First-principles data

GGA-PBEsol gives Ru/Co2/Rh1 (ε = +0.5%) a strain energy of magnet and cap of 1.23 J/m².
GGA-PBEsol predicts that platinum with successive overlayers of Ni3, Re1 and Ag1 (strain −0.2%) has a strain energy of magnet and cap of 2.38 J/m².
GGA-PBEsol predicts that Ru/Co3/Re2 has a strain energy of magnet and cap of 1.88 J/m².
GGA-PBEsol gives Pt(substrate)/Co2/Pt2/Ag2 a strain energy of magnet and cap of 1.74 J/m².
GGA-PBEsol predicts that the Pt/Co3/Rh1/Cu1/Ag1 multilayer under −1.5% strain has a strain energy of magnet and cap of 2.49 J/m².
GGA-PBEsol predicts that osmium with successive overlayers of Co2, Re1 and Ag2 (strain −0.8%) has a strain energy of magnet and cap of 1.69 J/m².